HSE run on tetragonal FeAuZn (space group #129), (101) face, slab thickness = 11.3 Å finished: WF = 4.2 eV
DFT-LDA run on monoclinic LaRuSi2 (space group #11) finished: near-Fermi-level density of states (DOS, window half-width ≈ 0.4 eV) = 0.440 states/eV per atom
DSH run on β-magnesium molybdate, Pb at the Mo position (site 1 of 2), substituted fraction x = 1/4 finished: calculated highest occupied to lowest unoccupied eigenvalue gap = 5.753 eV, M_tot per cell = 2 μB, highest spin magnetic moment among all atomic sites = 0.803 μB
HSE run on monoclinic CaInO2Cl (space group #12), (100) face, slab thickness = 10.8 Å finished: γ_surf = 0.7 J m⁻²
GGA-PBEsol run on Hf2Sn, (001) film, about 14 Å thick, with Ti for the outermost Hf finished: nearest-neighbor distance averaged over all atoms = 2.881 Å, height difference Δz between the highest and lowest atoms = 12.08 Å, shortest interatomic distance between a substituted site and the remainder of the film = 2.798 Å
r²SCAN run on monoclinic YC (yttrium monocarbide) (space group #12), neutral H interstitial, 24-atom supercell, C-rich conditions finished: defect formation enthalpy ΔHf = -1.2 eV
GGA-PBEsol run on cubic Co6BPb2 (space group #225) finished: bulk elastic modulus = 194 GPa
r²SCAN run on tetragonal ZrRh5In4 (space group #123), (110) face, slab thickness = 9.2 Å finished: γ_surf = 1.2 J m⁻²
SevenNet-l3i5 (machine-learned potential) run on Y6In2C (space group Fm-3m), N substituting for C, 1 in 4 finished: substitution energy = -2.1 eV
HSE run on CuAl2-type Ta2Ni, (100) face, slab thickness = 12.3 Å (remark: doubtful: it includes the strain energy of another functional's geometry) finished: γ_surf = 3.0 J m⁻²
vdW-DF-cx run on monoclinic Cu4Te2S (space group #11) finished: near-Fermi-level density of states (DOS, window half-width ≈ 0.4 eV) = 0.477 states/eV per atom
HSE12s run on shandite-type Pd3Tl2S2, neutral vacant S site, periodic cell with 28 atoms finished: near-Fermi-level density of states (DOS, window half-width ≈ 0.4 eV) = 0.402 states/eV per atom
GGA-PBEsol run on orthorhombic NbAu (space group #67), (100) face, slab thickness = 5.4 Å finished: γ_surf = 2.0 J m⁻²
HSE run on thortveitite (scandium disilicate), Pb at the Si position, substituted fraction x = 1/6 finished: calculated largest spacing between adjacent energy levels near the Fermi level = 4.582 eV, calculated highest occupied to lowest unoccupied eigenvalue gap = 4.582 eV
rVV10 run on orthorhombic ordered MoS1.5Te0.5 (space group #25), Fe at the Mo position (site 4 of 4), substituted fraction x = 1/8 finished: substitution energy = 2.7 eV
optPBE-vdW run on 6H-BaRuO3 (space group P63/mmc), Rb substituting for Ba (site 1 of 2), 1 in 6 finished: substitution energy = 3.1 eV
GGA-PBEsol run on tetragonal Sr3Ca4Zn (space group #123), neutral C interstitial, periodic cell with 32 atoms finished: near-Fermi-level density of states (DOS, window half-width ≈ 0.4 eV) = 1.098 states/eV per atom
optB88-vdW run on orthorhombic MgLa2Zn4Si3 (space group #21), Sb at the Si position (4-fold site), substituted fraction x = 1/9 (remark: doubtful) finished: near-Fermi-level density of states (DOS, window half-width ≈ 0.4 eV) = 0.376 states/eV per atom
r²SCAN run on tetragonal YRuSn3 (space group #107), (100) face, slab thickness = 9.3 Å finished: nearest-neighbor distance averaged over all atoms = 2.722 Å
DFT-LDA run on NbSn2PtSe8 (space group P2/m) finished: near-Fermi-level density of states (DOS, window half-width ≈ 0.4 eV) = 0.368 states/eV per atom
r²SCAN run on Au5Sn (space group R32), Ta substituting for Au (next to 10 Au and 2 Sn), 1 in 20 finished: near-Fermi-level density of states (DOS, window half-width ≈ 0.4 eV) = 0.334 states/eV per atom
MS-B86bl run on tetragonal SrMg6Ge2 (space group #123), Zn at the Ge position, substituted fraction x = 1/8 (remark: doubtful: it includes the strain energy of another functional's geometry) finished: substitution energy = 0.5 eV
GGA-PBEsol run on hexagonal diplatinum silicide, Al at the Pt position (11-fold site), 16.7% Al-doped finished: cell parameter along the c axis = 3.312 Å, average distance from the dopant site to its 11 nearest neighbors = 2.719 Å, ΔV_atom/V_atom = 1.258 %
rVV10 run on monoclinic MoReS3Te (space group #6), neutral Li interstitial, periodic cell with 24 atoms finished: near-Fermi-level density of states (DOS, window half-width ≈ 0.4 eV) = 0.441 states/eV per atom